{"formula": "Ca3Ti2O7", "sg": "I4/mmm", "case": "holes", "xc": "HSE06 + spin-orbit coupling", "Seebeck coefficient at 900 K and a carrier concentration of 1e+18 cm⁻³ [uV/K]": 781, "Seebeck coefficient at 900 K and a carrier concentration of 1e+19 cm⁻³ [uV/K]": 583, "Seebeck coefficient at 900 K and a carrier concentration of 1e+20 cm⁻³ [uV/K]": 387, "Seebeck coefficient at 900 K and a carrier concentration of 1e+21 cm⁻³ [uV/K]": 207}
{"formula": "CGaHf₂", "sg": "P6₃/mmc, no. 194", "xc": "PBEsol + spin-orbit coupling", "a-axis resistivity at 300 K [micro-ohm cm]": 13, "resistivity ρ_c at T = 300 K [micro-ohm cm]": 79}